Simulation summary

α-cristobalite SiO2(101) slab bearing 4.9 single silanols (≡Si-OH) per square nanometer of surface, band of the symmetric Si-C stretch of CH3 bonded to Si (mixed with the symmetric Si-O stretch of O bonded to two Si; one mode per cell) at the reacting site before the step O-SiMe3* + AlCl3 → O-AlCl2* + SiMe3Cl (earlier: SiMe3(NMe2) binds at O-H and loses NMe2 as HNMe2), 1.6 nm² supercell
functional: r2SCAN+rVV10
remark: not checked against measurements; less sure, as it couples to atoms that were held
infrared intensity (per cell, field normal to the surface): 5.6 km/mol